First-principles data

crystal, space group, system, method, result
SrAu2S4, I41/a, -, r²SCAN, highest lattice vibrational frequency 369 cm-1; average phonon frequency 198 cm-1; ΘD from the first moment of the phonon DOS 381 K; largest gap in the phonon spectrum 55 cm-1; vibrational zero-point energy 36.9 meV/atom; specific isochoric heat capacity cv at T = 298 K 0.260 J/(g K)
indium gallium nitride (InGaN2), No. 26, mobile electrons, PBEsol on HSE06 bands, "300 K charge-carrier drift mobility parallel to the a-axis 2900 cm2/V·s; μ_drift (∥ b, 300 K) 2700 cm2/V·s; drift mobility μc along c at T = 300 K 2200 cm2/V·s"